Computed values

We ran rev-vdW-DF2 on rhombohedral Ge<sub>2</sub>BiGaTe<sub>5</sub> in R3m and found that its energy of formation is -0.14 eV per atom.